Relaxed structures from a DFT study of the C vacancy at the 90° Shockley partial in C (Fd-3m)

They can include metastable forms and reference structures, such as a clean host or a free molecule. Learned potentials proposed many of the starting structures, and made any amorphous part.

The defect in the dipole's cell (C575, charge +1, net moment 1 μB), relaxed in r2SCAN:
575
Lattice="12.3639 -12.4029 0.0097 13.8274 12.4029 -0.0127 0 0 10.0687" pbc="T T T"
C 12.914 -10.569 0.011
C 14.329 -10.036 0.015
C 9.899 -8.529 0.009
C 14.273 -8.492 0.011
C 11.355 -7.996 0.01
C 15.699 -7.96 0.009
C 6.915 -6.465 0.011
C 11.336 -6.442 0.009
C 15.689 -6.432 0.009
C 12.798 -5.925 0.01
C 17.131 -5.926 0.003
C 12.822 -4.379 0.011
C 17.153 -4.405 0.011
C 14.291 -3.87 0.011
C 18.598 -3.923 0.023
C 5.4 -3.848 0.003
C 9.898 -3.843 0.007
C 18.647 -2.395 0.043
C 9.963 -2.289 0.011
C 14.362 -2.328 0.012
C 2.356 -1.814 0.012
C 11.484 -1.789 0.011
C 15.837 -1.826 0.011
C 15.975 -0.284 0.002
C 2.189 -0.247 0.029
C 11.635 -0.244 0.022
C 0.696 0.264 0.009
C 4.977 0.317 0.046
C 13.123 0.261 0.011
C 13.259 1.806 0.011
C 17.676 1.754 0.007
C 4.831 1.893 0.006
C 8.999 1.928 0.019
C 19.228 2.232 0.046
C 14.747 2.316 0.01
C 23.79 2.322 -0.004
C 10.434 2.375 0.008
C 19.256 3.815 0.02
C 10.488 3.9 0.005
C 14.818 3.86 0.007
C 20.746 4.345 0.005
C 11.935 4.394 0.004
C 16.301 4.368 0.008
C 7.639 5.948 -0.004
C 11.956 5.926 0
C 16.318 5.923 0.003
C 9.079 6.435 0.004
C 13.401 6.44 -0.001
C 17.787 6.443 0.004
C 9.076 7.949 0.015
C 13.382 7.982 -0.006
C 17.767 8.01 -0.003
C 14.819 8.506 -0.005
C 14.752 10.053 -0.007
C 20.073 -1.934 0.111
C 8.778 0.446 0.175
C 20.369 -0.446 0.445
C 7.274 0.457 0.844
C 21.88 -0.445 1.086
C 6.946 1.944 1.139
C 7.662 -3.814 1.235
C 7.675 -2.233 1.204
C 22.113 -1.943 1.249
C 24.718 0.244 1.23
C 8.328 2.474 1.249
C 5.48 4.458 1.231
C 12.585 10.034 1.242
C 13.996 10.567 1.247
C 13.841 12.136 1.243
C 10.736 -10.59 1.26
C 12.165 -10.053 1.267
C 12.101 -8.506 1.268
C 16.422 -8.469 1.261
C 9.141 -8.029 1.267
C 13.54 -7.982 1.269
C 9.125 -6.452 1.265
C 13.523 -6.44 1.268
C 17.842 -6.439 1.255
C 19.285 -5.957 1.265
C 6.177 -5.939 1.27
C 10.601 -5.927 1.268
C 14.971 -5.924 1.268
C 19.294 -4.458 1.276
C 10.619 -4.366 1.269
C 14.995 -4.389 1.269
C 6.169 -4.347 1.26
C 20.724 -3.972 1.304
C 12.106 -3.86 1.271
C 16.446 -3.892 1.269
C 20.723 -2.478 1.337
C 16.508 -2.355 1.272
C 3.127 -2.32 1.273
C 12.176 -2.313 1.273
C 17.954 -1.878 1.283
C 4.587 -1.761 1.282
C 13.668 -1.806 1.271
C 9.267 -1.74 1.252
C 13.798 -0.261 1.27
C 18.077 -0.316 1.271
C 4.432 -0.199 1.342
C 9.519 -0.19 1.315
C 15.288 0.246 1.263
C 2.885 0.293 1.301
C 10.979 0.282 1.288
C 19.888 1.698 1.34
C 11.105 1.831 1.272
C 15.444 1.789 1.269
C 2.707 1.855 1.267
C 21.522 2.217 1.265
C 12.57 2.329 1.27
C 16.967 2.288 1.274
C 4.097 2.403 1.258
C 17.026 3.842 1.27
C 21.485 3.816 1.259
C 12.638 3.871 1.265
C 8.347 3.959 1.257
C 18.522 4.343 1.278
C 9.786 4.424 1.26
C 14.103 4.38 1.264
C 9.801 5.935 1.263
C 14.125 5.925 1.26
C 18.53 5.926 1.266
C 11.237 6.439 1.258
C 15.585 6.443 1.26
C 11.224 7.965 1.253
C 15.564 7.996 1.256
C 12.647 8.492 1.25
C 17.019 8.528 1.257
C 19.527 0.155 1.492
C 7.372 -0.159 2.318
C 22.498 0.199 2.423
C 6.204 2.469 2.435
C 12.917 -10.569 2.526
C 14.331 -10.035 2.531
C 9.901 -8.528 2.523
C 14.273 -8.494 2.528
C 11.356 -7.996 2.525
C 15.698 -7.968 2.525
C 6.916 -6.464 2.527
C 11.337 -6.442 2.526
C 15.686 -6.442 2.525
C 8.39 -5.924 2.521
C 12.798 -5.926 2.527
C 17.123 -5.939 2.519
C 12.821 -4.38 2.528
C 17.139 -4.428 2.526
C 8.396 -4.34 2.512
C 18.577 -3.964 2.528
C 14.288 -3.872 2.528
C 5.432 -3.818 2.523
C 9.893 -3.836 2.528
C 18.596 -2.478 2.541
C 22.827 -2.408 2.513
C 9.947 -2.278 2.534
C 14.358 -2.33 2.529
C 5.389 -2.219 2.515
C 2.348 -1.816 2.525
C 11.477 -1.786 2.537
C 15.821 -1.832 2.529
C 7.022 -1.698 2.452
C 15.945 -0.282 2.524
C 24.034 -0.294 2.469
C 2.182 -0.246 2.534
C 17.4 0.192 2.505
C 0.7 0.265 2.514
C 13.124 0.262 2.542
C 13.259 1.807 2.531
C 22.334 1.761 2.492
C 4.805 1.942 2.525
C 8.968 1.877 2.518
C 14.748 2.315 2.529
C 23.791 2.321 2.503
C 10.419 2.352 2.526
C 10.48 3.889 2.521
C 14.818 3.861 2.525
C 6.201 3.965 2.472
C 20.751 4.348 2.524
C 11.931 4.387 2.521
C 16.302 4.369 2.525
C 7.632 4.452 2.508
C 11.954 5.921 2.517
C 16.32 5.928 2.52
C 7.64 5.951 2.518
C 9.084 6.432 2.525
C 13.399 6.438 2.517
C 17.794 6.451 2.521
C 9.082 7.936 2.534
C 13.381 7.98 2.511
C 17.777 8.028 2.515
C 10.502 8.465 2.515
C 14.817 8.505 2.512
C 14.749 10.051 2.508
C 11.849 10.546 2.496
C 19.979 -1.952 2.632
C 11.627 -0.243 2.554
C 8.825 0.317 2.556
C 17.654 1.744 2.551
C 19.242 2.238 2.583
C 19.258 3.817 2.553
C 5.026 0.445 2.697
C 19.654 -0.465 2.926
C 6.519 0.453 3.377
C 18.149 -0.448 3.637
C 21.96 -0.322 3.711
C 24.728 0.246 3.743
C 6.848 1.932 3.671
C 10.735 -10.59 3.776
C 12.165 -10.054 3.784
C 12.101 -8.507 3.785
C 16.42 -8.464 3.788
C 9.155 -8.01 3.784
C 13.539 -7.983 3.787
C 9.134 -6.443 3.781
C 13.522 -6.441 3.786
C 17.844 -6.439 3.775
C 19.286 -5.952 3.785
C 6.177 -5.939 3.786
C 10.605 -5.922 3.784
C 14.968 -5.928 3.785
C 6.169 -4.35 3.78
C 10.622 -4.365 3.785
C 14.991 -4.396 3.787
C 19.295 -4.45 3.793
C 20.731 -3.968 3.804
C 12.108 -3.859 3.787
C 16.439 -3.903 3.785
C 7.658 -3.815 3.771
C 20.723 -2.464 3.828
C 16.495 -2.378 3.788
C 3.117 -2.329 3.779
C 12.181 -2.314 3.791
C 7.667 -2.23 3.753
C 17.927 -1.932 3.775
C 22.097 -1.899 3.761
C 4.555 -1.762 3.778
C 13.673 -1.806 3.79
C 9.228 -1.741 3.812
C 13.81 -0.261 3.797
C 4.283 -0.192 3.839
C 15.299 0.246 3.788
C 2.835 0.287 3.804
C 10.931 0.288 3.824
C 20.132 1.722 3.844
C 11.097 1.831 3.792
C 15.446 1.79 3.791
C 2.702 1.859 3.785
C 12.569 2.327 3.788
C 16.96 2.29 3.789
C 21.582 2.293 3.783
C 4.096 2.419 3.786
C 8.291 2.392 3.76
C 17.025 3.845 3.787
C 21.522 3.849 3.778
C 8.33 3.921 3.767
C 12.638 3.87 3.782
C 9.777 4.403 3.777
C 14.104 4.379 3.782
C 18.521 4.35 3.793
C 5.483 4.454 3.752
C 9.797 5.921 3.778
C 14.126 5.924 3.777
C 18.53 5.929 3.783
C 11.237 6.43 3.774
C 15.584 6.441 3.777
C 11.227 7.956 3.768
C 15.563 7.993 3.772
C 12.65 8.49 3.767
C 17.014 8.524 3.772
C 12.591 10.035 3.76
C 14.003 10.568 3.764
C 13.853 12.137 3.755
C 9.374 -0.195 3.862
C 20.52 0.172 3.924
C 6.427 -0.178 4.831
C 12.915 -10.569 5.047
C 9.906 -8.524 5.044
C 14.273 -8.492 5.047
C 11.358 -7.993 5.045
C 15.698 -7.96 5.044
C 6.918 -6.462 5.046
C 11.338 -6.44 5.045
C 15.688 -6.434 5.044
C 8.393 -5.927 5.038
C 12.799 -5.924 5.046
C 17.13 -5.928 5.038
C 12.823 -4.378 5.047
C 17.151 -4.408 5.044
C 8.401 -4.349 5.029
C 14.292 -3.87 5.047
C 5.4 -3.848 5.038
C 9.899 -3.842 5.042
C 22.83 -2.424 5.016
C 5.341 -2.292 5.028
C 9.964 -2.288 5.046
C 14.365 -2.327 5.049
C 2.356 -1.813 5.048
C 11.485 -1.789 5.048
C 15.84 -1.829 5.045
C 6.796 -1.724 4.963
C 16.012 -0.29 5.027
C 24.083 -0.29 5.005
C 17.569 0.2 4.986
C 22.636 0.192 4.96
C 0.697 0.265 5.046
C 17.704 1.743 5.021
C 13.262 1.806 5.049
C 22.366 1.761 5.03
C 4.83 1.892 5.041
C 14.752 2.313 5.047
C 23.802 2.329 5.033
C 6.205 2.449 4.968
C 10.434 2.375 5.043
C 10.488 3.899 5.039
C 14.82 3.859 5.043
C 6.197 3.955 5.001
C 7.631 4.442 5.023
C 11.935 4.394 5.039
C 16.303 4.366 5.043
C 20.754 4.351 5.038
C 7.639 5.945 5.03
C 11.957 5.925 5.035
C 16.319 5.923 5.039
C 9.084 6.426 5.037
C 13.401 6.44 5.034
C 17.788 6.444 5.039
C 9.084 7.933 5.04
C 13.383 7.982 5.029
C 17.767 8.01 5.033
C 10.506 8.458 5.021
C 14.82 8.506 5.03
C 14.753 10.053 5.028
C 11.856 10.541 5.013
C 14.33 -10.036 5.05
C 18.596 -3.927 5.05
C 18.638 -2.4 5.057
C 20.078 -1.954 5.108
C 2.189 -0.246 5.065
C 11.638 -0.245 5.06
C 4.977 0.317 5.08
C 13.13 0.261 5.051
C 8.999 1.928 5.054
C 19.256 2.23 5.053
C 19.268 3.816 5.05
C 8.778 0.446 5.21
C 20.402 -0.479 5.343
C 7.273 0.457 5.878
C 21.9 -0.451 6.101
C 7.674 -2.233 6.239
C 6.946 1.944 6.174
C 10.737 -10.59 6.3
C 12.166 -10.053 6.305
C 12.102 -8.506 6.304
C 16.423 -8.468 6.296
C 9.143 -8.03 6.303
C 13.541 -7.981 6.305
C 9.126 -6.451 6.3
C 13.525 -6.438 6.304
C 17.843 -6.437 6.29
C 19.285 -5.957 6.299
C 6.178 -5.939 6.304
C 10.602 -5.927 6.304
C 14.974 -5.921 6.303
C 19.296 -4.452 6.307
C 10.62 -4.366 6.304
C 14.999 -4.385 6.305
C 6.169 -4.347 6.294
C 20.735 -3.998 6.32
C 12.108 -3.859 6.306
C 16.455 -3.885 6.303
C 7.662 -3.814 6.269
C 20.736 -2.495 6.342
C 3.127 -2.32 6.308
C 12.18 -2.313 6.31
C 16.525 -2.345 6.307
C 17.979 -1.867 6.307
C 22.124 -1.945 6.272
C 4.587 -1.761 6.317
C 13.677 -1.805 6.309
C 9.267 -1.74 6.287
C 13.818 -0.263 6.308
C 18.175 -0.327 6.324
C 9.52 -0.19 6.349
C 15.336 0.246 6.3
C 19.578 0.18 6.261
C 24.722 0.243 6.278
C 2.885 0.293 6.337
C 10.979 0.282 6.323
C 11.106 1.831 6.307
C 15.465 1.786 6.302
C 2.707 1.856 6.302
C 21.53 2.216 6.295
C 12.571 2.329 6.305
C 16.989 2.278 6.303
C 4.097 2.404 6.294
C 8.327 2.473 6.284
C 17.035 3.836 6.3
C 21.488 3.816 6.293
C 12.639 3.87 6.3
C 8.347 3.959 6.292
C 18.529 4.338 6.309
C 9.787 4.422 6.296
C 14.105 4.379 6.299
C 5.481 4.459 6.266
C 9.802 5.932 6.297
C 14.126 5.925 6.295
C 18.533 5.924 6.299
C 11.238 6.437 6.293
C 15.586 6.442 6.295
C 11.226 7.964 6.288
C 15.565 7.995 6.291
C 12.648 8.491 6.286
C 17.019 8.528 6.292
C 12.587 10.032 6.279
C 13.998 10.567 6.285
C 13.844 12.136 6.286
C 4.432 -0.199 6.377
C 19.932 1.673 6.363
C 7.372 -0.159 7.353
C 8.395 -4.34 7.547
C 22.822 -2.408 7.547
C 5.389 -2.22 7.549
C 7.021 -1.698 7.486
C 24.015 -0.302 7.513
C 22.434 0.187 7.464
C 22.31 1.748 7.532
C 23.782 2.312 7.541
C 6.204 2.47 7.47
C 6.201 3.966 7.507
C 7.632 4.453 7.543
C 13.381 7.98 7.547
C 17.777 8.027 7.549
C 10.5 8.465 7.549
C 14.817 8.504 7.547
C 14.749 10.05 7.544
C 11.845 10.544 7.533
C 12.917 -10.568 7.563
C 14.331 -10.034 7.567
C 9.895 -8.534 7.56
C 14.274 -8.492 7.563
C 11.354 -7.998 7.561
C 15.7 -7.965 7.56
C 6.916 -6.466 7.562
C 11.336 -6.444 7.561
C 15.69 -6.435 7.56
C 8.389 -5.927 7.555
C 12.799 -5.925 7.562
C 17.13 -5.931 7.554
C 12.824 -4.379 7.563
C 17.149 -4.409 7.561
C 14.295 -3.868 7.564
C 18.59 -3.948 7.565
C 5.432 -3.818 7.558
C 9.893 -3.837 7.562
C 18.639 -2.404 7.57
C 9.947 -2.278 7.568
C 14.37 -2.326 7.566
C 20.038 -2.084 7.582
C 2.348 -1.816 7.561
C 11.478 -1.786 7.571
C 15.85 -1.822 7.568
C 15.997 -0.283 7.571
C 2.183 -0.246 7.57
C 11.63 -0.243 7.586
C 17.529 0.212 7.583
C 0.701 0.264 7.553
C 8.825 0.317 7.59
C 13.131 0.262 7.573
C 13.264 1.806 7.563
C 17.69 1.75 7.586
C 4.806 1.942 7.56
C 8.968 1.877 7.553
C 19.243 2.216 7.613
C 14.756 2.313 7.56
C 10.419 2.352 7.561
C 19.264 3.807 7.581
C 10.48 3.889 7.556
C 14.822 3.86 7.557
C 20.749 4.342 7.558
C 11.932 4.387 7.556
C 16.306 4.366 7.558
C 11.954 5.922 7.552
C 16.322 5.926 7.553
C 7.639 5.954 7.553
C 9.084 6.43 7.56
C 13.399 6.438 7.551
C 17.796 6.45 7.554
C 9.081 7.937 7.566
C 5.027 0.445 7.731
C 6.52 0.453 8.411
C 21.836 -0.354 8.736
C 6.848 1.932 8.705
C 10.725 -10.594 8.811
C 12.161 -10.056 8.818
C 12.099 -8.508 8.82
C 16.421 -8.463 8.823
C 9.146 -8.021 8.819
C 13.54 -7.982 8.821
C 9.129 -6.449 8.816
C 13.524 -6.439 8.821
C 17.845 -6.436 8.809
C 6.176 -5.941 8.82
C 10.603 -5.926 8.819
C 14.973 -5.923 8.82
C 19.285 -5.949 8.82
C 6.168 -4.351 8.814
C 10.621 -4.367 8.819
C 14.999 -4.387 8.822
C 19.294 -4.439 8.828
C 20.723 -3.965 8.837
C 12.109 -3.86 8.821
C 16.455 -3.887 8.823
C 7.658 -3.816 8.805
C 16.522 -2.355 8.828
C 3.117 -2.33 8.813
C 12.182 -2.314 8.823
C 7.667 -2.23 8.787
C 17.992 -1.873 8.838
C 22.084 -1.897 8.796
C 4.555 -1.762 8.812
C 13.676 -1.805 8.822
C 9.228 -1.741 8.846
C 18.149 -0.382 8.83
C 13.813 -0.261 8.824
C 15.307 0.247 8.82
C 24.711 0.243 8.778
C 2.836 0.287 8.838
C 11.097 1.831 8.825
C 15.45 1.791 8.822
C 2.703 1.859 8.819
C 12.569 2.327 8.819
C 16.965 2.293 8.826
C 21.551 2.264 8.82
C 4.097 2.42 8.82
C 8.291 2.393 8.794
C 17.026 3.845 8.82
C 21.504 3.834 8.813
C 8.33 3.922 8.801
C 12.638 3.87 8.815
C 18.521 4.345 8.827
C 9.777 4.405 8.812
C 14.105 4.378 8.815
C 5.484 4.456 8.786
C 9.795 5.925 8.815
C 14.126 5.924 8.811
C 18.53 5.926 8.815
C 11.236 6.432 8.809
C 15.585 6.44 8.811
C 11.223 7.958 8.804
C 15.563 7.992 8.806
C 12.647 8.49 8.802
C 17.015 8.523 8.806
C 12.586 10.034 8.795
C 13.999 10.567 8.799
C 13.846 12.135 8.789
C 20.713 -2.423 8.853
C 4.284 -0.192 8.874
C 9.373 -0.195 8.894
C 10.93 0.288 8.856
C 20.061 1.692 8.894
C 20.285 0.166 9.111
C 6.427 -0.178 9.865
C 6.796 -1.724 9.997
C 24.052 -0.293 10.025
C 22.574 0.186 9.985
C 6.206 2.45 10.002
C 6.197 3.956 10.035
C 11.845 10.542 10.046
C 8.39 -5.93 10.072
C 8.4 -4.35 10.063
C 22.818 -2.42 10.056
C 5.341 -2.292 10.062
C 17.508 0.211 10.062
C 22.34 1.751 10.062
C 7.631 4.443 10.057
C 10.5 8.463 10.057
